Computed values

wurtzite-phase Ga₀.₆₇Sc₀.₃₃N (0001) layer between two grounded Hf (0001) contacts, 8 cation planes, zigzag-ordered minority cations, hcp Hf matched to film, monodomain, layers counted from the P-tail interface by r2SCAN+rVV10 (remark: not checked against measurements; an interface reacted) -> mean net Bader charge on the cations of cation layer 1 0.27 e, mean net Bader charge on the cations of cation layer 2 1.65 e, mean net Bader charge on the cations of cation layer 3 1.69 e, mean net Bader charge on the cations of cation layer 4 1.70 e, mean net Bader charge on the cations of cation layer 5 1.70 e, mean net Bader charge on the cations of cation layer 6 1.70 e
MFM capacitor at V = 0 (film: Pca21 HfO₂ (001), both electrodes: TiC (111) with Ti termination), t = 8 cation layers, B1 TiC strain-matched to the film, abrupt monodomain model, P = 0 for cubic fluorite, P pointing from the first layer to the last by r2SCAN+rVV10 (remark: not checked against measurements; the film became distorted at an interface) -> mean net Bader charge on the cations of cation layer 1 2.15 e, mean net Bader charge on the cations of cation layer 2 2.65 e, mean net Bader charge on the cations of cation layer 3 2.66 e, mean net Bader charge on the cations of cation layer 4 2.66 e, mean net Bader charge on the cations of cation layer 5 2.65 e, mean net Bader charge on the cations of cation layer 6 2.62 e
wurtzite-phase Al₀.₆₇Sc₀.₃₃N (0001) layer between two grounded Ti-terminated TiN (111) contacts, 8 cation planes thick, ordered alloy with zigzag chains of the rarer cation, rock-salt TiN strained to fit the film, abrupt single-domain model, with 1/3 H added for each outermost cation at its top interface, polarized away from the top interface, planes counted from the interface that the polarization points away from by r2SCAN+rVV10 (remark: not checked against measurements; the electrode is strained by up to 5.6%) -> mean net Bader charge on the cations of cation layer 1 2.18 e, mean net Bader charge on the cations of cation layer 2 2.23 e, mean net Bader charge on the cations of cation layer 3 2.23 e, mean net Bader charge on the cations of cation layer 4 2.23 e, mean net Bader charge on the cations of cation layer 5 2.23 e, mean net Bader charge on the cations of cation layer 6 2.23 e
MFM capacitor at V = 0 (film: Pca21 HfO₂ (001), both electrodes: IrO₂ (100) with O termination), 8 cation planes thick, rutile IrO2 strained to fit the film, abrupt single-domain model, polarization counted from cubic fluorite, polarized from bottom to top, with one O moved from the film's outermost layer into the electrode at the bottom interface, one per 79 Å², neutral cell, planes counted from the interface that the polarization points away from by r2SCAN+rVV10 (remark: not checked against measurements; the electrode is strained by up to 5.1%; the film became distorted at an interface) -> mean net Bader charge on the cations of cation layer 1 2.63 e, mean net Bader charge on the cations of cation layer 2 2.65 e, mean net Bader charge on the cations of cation layer 3 2.66 e, mean net Bader charge on the cations of cation layer 4 2.66 e, mean net Bader charge on the cations of cation layer 5 2.66 e, mean net Bader charge on the cations of cation layer 6 2.65 e
short-circuited capacitor of tetragonal P42/nmc ZrO₂(100) with N-terminated TiN(111) electrodes, 8 cation planes thick, clamped to the polar phase's lattice, pseudocubic indices, fourfold axis in the plane along the polar phase's long axis, rock-salt TiN strained to fit the film, abrupt single-domain model, planes counted from an interface, mean of both sides by r2SCAN+rVV10 (remark: not checked against measurements; an electrode reconstructed) -> mean net Bader charge on the cations of cation layer 1 2.60 e, mean net Bader charge on the cations of cation layer 2 2.66 e, mean net Bader charge on the cations of cation layer 3 2.69 e, mean net Bader charge on the cations of cation layer 4 2.68 e
wurtzite-phase AlN (0001) layer between two grounded O-terminated RuO₂ (101) contacts, 8 cation planes thick, rutile RuO2 strained to fit the film, single domain, polarized from bottom to top, with one N vacancy in the outermost layer at the top interface, one per 50 Å², neutral cell, planes counted from the interface that the polarization points away from by r2SCAN+rVV10 (remark: not checked against measurements; an electrode reconstructed) -> mean net Bader charge on the cations of cation layer 1 2.42 e, mean net Bader charge on the cations of cation layer 2 2.40 e, mean net Bader charge on the cations of cation layer 3 2.40 e, mean net Bader charge on the cations of cation layer 4 2.40 e, mean net Bader charge on the cations of cation layer 5 2.40 e, mean net Bader charge on the cations of cation layer 6 2.40 e
a shorted capacitor of wurtzite AlN (0001) between Al(111) electrodes, 8 cation planes thick, fcc Al strained to fit the film, abrupt single-domain model, polarized from bottom to top, with one N vacancy in the layer of cation plane 4 from the bottom, one per 58 Å², neutral cell, planes counted from the interface that the polarization points away from by r2SCAN+rVV10 (remark: not checked against measurements; an electrode reconstructed) -> mean net Bader charge on the cations of cation layer 1 2.40 e, mean net Bader charge on the cations of cation layer 2 2.40 e, mean net Bader charge on the cations of cation layer 3 2.37 e, mean net Bader charge on the cations of cation layer 4 2.19 e, mean net Bader charge on the cations of cation layer 5 2.40 e, mean net Bader charge on the cations of cation layer 6 2.40 e
wurtzite-phase Al₀.₆₇Sc₀.₃₃N (0001) layer between two grounded Co (0001) contacts, 8 cation planes thick, ordered alloy with zigzag chains of the rarer cation, hcp Co strained to fit the film, abrupt single-domain model, planes counted from the interface that the polarization points away from by r2SCAN+rVV10 (remark: not checked against measurements; an electrode reconstructed) -> mean net Bader charge on the cations of cation layer 1 2.21 e, mean net Bader charge on the cations of cation layer 2 2.23 e, mean net Bader charge on the cations of cation layer 3 2.23 e, mean net Bader charge on the cations of cation layer 4 2.23 e, mean net Bader charge on the cations of cation layer 5 2.23 e, mean net Bader charge on the cations of cation layer 6 2.23 e
shorted capacitor of wurtzite Al0.67Sc0.33N (0001) on Pt(111) and under Zr-ended ZrN(111), 8 cation planes thick, ordered alloy with zigzag chains of the rarer cation, fcc Pt and rock-salt ZrN strained to fit the film, abrupt single-domain model, polarized toward the top interface, planes counted from the interface that the polarization points away from by r2SCAN+rVV10 (remark: not checked against measurements) -> mean net Bader charge on the cations of cation layer 1 2.23 e, mean net Bader charge on the cations of cation layer 2 2.23 e, mean net Bader charge on the cations of cation layer 3 2.23 e, mean net Bader charge on the cations of cation layer 4 2.23 e, mean net Bader charge on the cations of cation layer 5 2.24 e, mean net Bader charge on the cations of cation layer 6 2.23 e
wurtzite-phase Al₀.₆₇Sc₀.₃₃N (0001) layer between two grounded Ru (0001) contacts, 8 cation planes thick, ordered alloy with zigzag chains of the rarer cation, hcp Ru strained to fit the film, abrupt single-domain model, with 1/3 N removed for each outermost cation at its top interface, polarized toward the top interface, planes counted from the interface that the polarization points away from by r2SCAN+rVV10 (remark: not checked against measurements) -> mean net Bader charge on the cations of cation layer 1 2.20 e, mean net Bader charge on the cations of cation layer 2 2.23 e, mean net Bader charge on the cations of cation layer 3 2.23 e, mean net Bader charge on the cations of cation layer 4 2.23 e, mean net Bader charge on the cations of cation layer 5 2.23 e, mean net Bader charge on the cations of cation layer 6 2.23 e
a shorted capacitor of tetragonal (P4mm) PbZr0.5Ti0.5O3 (001) between Ni(001) electrodes, 17 cation planes thick, ending in PbO, ordered alloy, fcc Ni strained to fit the film, single domain, planes counted from the interface that the polarization points away from by r2SCAN+rVV10 (remark: not checked against measurements; an interface reacted) -> mean net Bader charge on the cations of cation layer 1 1.26 e, mean net Bader charge on the cations of cation layer 2 2.43 e, mean net Bader charge on the cations of cation layer 3 1.39 e, mean net Bader charge on the cations of cation layer 4 2.46 e, mean net Bader charge on the cations of cation layer 5 1.40 e, mean net Bader charge on the cations of cation layer 6 2.45 e
shorted capacitor of wurtzite Al0.67Sc0.33N (0001) on Pt(111) and under Ti(0001), 8 cation planes thick, ordered alloy with zigzag chains of the rarer cation, fcc Pt and hcp Ti strained to fit the film, single domain, polarized toward the top interface, planes counted from the interface that the polarization points away from by r2SCAN+rVV10 (remark: not checked against measurements; an electrode reconstructed; an interface reacted) -> mean net Bader charge on the cations of cation layer 1 2.23 e, mean net Bader charge on the cations of cation layer 2 2.23 e, mean net Bader charge on the cations of cation layer 3 2.23 e, mean net Bader charge on the cations of cation layer 4 2.23 e, mean net Bader charge on the cations of cation layer 5 2.23 e, mean net Bader charge on the cations of cation layer 6 2.23 e
(111)-oriented polar orthorhombic ZrO₂ (space group Pca2_1) between short-circuited (0001)-oriented ruthenium electrodes, 6 cation planes thick, hcp Ru strained to fit the film, abrupt single-domain model, polarization counted from cubic fluorite, polarized from bottom to top, with one O vacancy just above cation plane 1 from the bottom (by its place in the cubic fluorite), on a site that is fourfold in the bulk, one per 46 Å², neutral cell, planes counted from the interface that the polarization points away from by r2SCAN+rVV10 (remark: not checked against measurements) -> mean net Bader charge on the cations of cation layer 1 2.50 e, mean net Bader charge on the cations of cation layer 2 2.67 e, mean net Bader charge on the cations of cation layer 3 2.68 e, mean net Bader charge on the cations of cation layer 4 2.68 e, mean net Bader charge on the cations of cation layer 5 2.68 e, mean net Bader charge on the cations of cation layer 6 2.52 e